First-principles data

We ran HSE06+D3(BJ) on 1T-SiTe2 (P-3m1) (-3% uniaxial strain along [11-20]) and found that its calculated band-gap energy is 0.00 eV.
When Hf6SnBi2 (P-62m) (P-62m order with 42% unlike pairs) is calculated with r²SCAN, the mass per unit volume is 13.01 g/cm^3, the mean nearest-neighbour distance is 2.916 Å, the a-axis length is 7.706 Å and the length of lattice vector c is 7.981 Å.
When Am2O2BrCl (P4mm) (+1% biaxial strain in the (100) plane) is calculated with r²SCAN, the largest local spin magnetic moment μ_spin is 6.020 Bohr magnetons.
When orthorhombic CrAs2 (Cmc2_1) is calculated with PET-OMat-S (machine-learned potential), the θD from elastic constants is 407.5 K.
When cubic Ni7Si (Fm-3m) (-2.4% uniaxial strain along [111]) is calculated with r²SCAN, the total magnetic moment per atom is 0.43 Bohr magnetons per atom.
We ran optB86b-vdW on SnGeAs2 (I-42d) (remark: doubtful: it includes the strain energy of another functional's geometry) and found that its formation energy per atom is 0.14 eV/atom.
When B2 BaS (at 1.5 GPa) is calculated with HSE06, the a-axis length is 3.783 Å, the mass per unit volume is 5.194 g/cm^3, the mean nearest-neighbour distance is 3.276 Å, the smallest first-neighbour distance of sulfur is 3.276 Å, the d_max from S to its first coordination shell is 3.276 Å and the volumetric change is -2.861 %. When BaS (cubic, Fm-3m) at ambient pressure is measured, the density is 4.25 g/cm³ (298 K).
We ran GGA-PBEsol on Sc2FeCo3 (R-3m) (remark: doubtful) and found that its total magnetic moment per atom is 0.52 Bohr magnetons per atom.